DFT results

| compound | space group | functional | remark | result | experiment |
|---|---|---|---|---|---|
| BiY$_6$O$_{12}$ | #148 | r2SCAN | - | maximum magnetic moment on an individual atom 0.16 Bohr magnetons; magnetisation μ$_{0M}$ 0.04 T; absolute value of the spin polarization at E$_F$ 100 %; E(lowest non-FM order) − E(FM) 14 meV per magnetic atom | - |
| V$_7$Ba$_8$O$_{22}$ | #166 | r2SCAN | - | maximum magnetic moment on an individual atom 1.66 Bohr magnetons; magnetisation μ$_{0M}$ 0.02 T; E(lowest non-FM order) − E(FM) -3 meV per magnetic atom | - |
| WTaO$_5$ | #15 | r2SCAN+U | - | maximum magnetic moment on an individual atom 0.41 Bohr magnetons; magnetisation μ$_{0M}$ 0.00 T; E(lowest non-FM order) − E(FM) -6 meV per magnetic atom | - |
| Co2MnSn | Fm-3m | r2SCAN+rVV10 | - | maximum magnetic moment on an individual atom 3.38 Bohr magnetons; magnetisation μ$_{0M}$ 1.16 T; absolute value of the spin polarization at E$_F$ 34 %; E(lowest non-FM order) − E(FM) 108 meV per magnetic atom | ordered moment = 4 μB (L2_1, for Mn); Co2MnSn (Fm-3m): saturation magnetisation = 0.993 T (298 K, effective magnetisation, includes small anisotropy contribution; 100 nm film, ferromagnetic resonance) |
| MoScSi | #129 | r2SCAN | the magnetic order is undecided | maximum magnetic moment on an individual atom 0.08 Bohr magnetons; magnetisation μ$_{0M}$ 0.04 T; absolute value of the spin polarization at E$_F$ 43 %; E(lowest non-FM order) − E(FM) 2 meV per magnetic atom | - |
| ThCr2Si2-type Co$_2$LaSi$_2$ | - | r2SCAN | - | maximum magnetic moment on an individual atom 0.78 Bohr magnetons; magnetisation μ$_{0M}$ 0.00 T; absolute value of the spin polarization at E$_F$ 0.00 %; E(lowest non-FM order) − E(FM) -12 meV per magnetic atom | - |
| MnBe2 | P63/mmc | r2SCAN | - | maximum magnetic moment on an individual atom 3.08 Bohr magnetons; magnetisation μ$_{0M}$ 0.00 T; absolute value of the spin polarization at E$_F$ 0.00 %; E(lowest non-FM order) − E(FM) -226 meV per magnetic atom | - |
| K2NiF4-type MnSr$_2$O$_4$ | - | r2SCAN | - | maximum magnetic moment on an individual atom 2.43 Bohr magnetons; magnetisation μ$_{0M}$ 0.00 T; E(lowest non-FM order) − E(FM) -70 meV per magnetic atom | ordered moment = 2.42 μB (K2NiF4 type, for Mn, along c, neutron diffraction) |